| Compound | Symmetry | Theory | Remark | Result |
|---|---|---|---|---|
| yttrium oxybromide (YOBr) | P4/nmm | SevenNet-0 (machine-learned potential) | doubtful: it relaxed to a cell whose proportions differ from the given one's by over 8% | mean atomic volume 23.3 Å³ per atom |
| Nb4Cr | R-3m | HSE06 | without LO-TO splitting | highest Γ-point phonon frequency 242 cm-1 |